Calculated properties

* MnAu₃Te₄ (P4̄3m): r2SCAN+rVV10 nearest-neighbour bond length d(Au–Te) 2.70 Å, nearest-neighbour bond length d(Mn–Te) 2.89 Å